DFT results

interstitial O near the interface of SiO2 on Si0.75Ge0.25(110) strained to Si, 3.3 Å into the amorphous SiO2 from interface 1, bonded to 2 Si at charge 0, bonded to 2 Si at charge -2 by TASK (remark: one site in one model; shallow levels aren't counted; its rebonding leaves an atom further out short of a bond) → lowest-energy charge state with the Fermi level at the Si₀.₇₅Ge₀.₂₅ valence band edge 0.00 e, thermodynamically stable charge state at EF = E_CBM in Si₀.₇₅Ge₀.₂₅ -1 e